ωB97M-V/C-PCM//B3LYP-D4 run on aqueous cleavage of the Si-O bond of Si(CH2SiH3)(OH)2-OSiH3 (a cluster model of a low-k film or a silane's monolayer) by F⁻, microsolvated by 3 extra waters, 1 mol/L etchant, associative route (remark: this method missed its lab check; the change with temperature is unreliable) finished: log10 of the Eyring rate per bond in s⁻¹ (80 °C, 1 mol/L of etchant) = 1.8
r2SCAN-D4//ωB97X-D3(BJ) run on gas-phase dissociative ionization e⁻ + triaz → CH3CHNNNCH(CH3)2 + CH3⁺ + 2 e⁻, parent molecule: the neutral radical of the 1,3-diisopropyltriazenido ligand (remark: not checked against measurements) finished: thermochemical threshold energy at 0 K = 11.50 eV